Calculated properties

Crystal & Case & Method & Remark & Total cross section for ionization by electron impact at 8 eV [Å²] & Total cross section for ionization by electron impact at 10 eV [Å²] & Total cross section for ionization by electron impact at 12 eV [Å²] & Total cross section for ionization by electron impact at 15 eV [Å²] & Total cross section for ionization by electron impact at 20 eV [Å²] & Total cross section for ionization by electron impact at 30 eV [Å²] \\
\hline
gaseous Ta(NMe2)5 & name: pentakis(dimethylamido)tantalum (PDMAT) & binary-encounter-Bethe (BEB) theory on G0W0 levels//ωB97X-D3(BJ) & not checked against measurements & 0.279 & 2.01 & 4.20 & 9.37 & 20.6 & 36.5 \\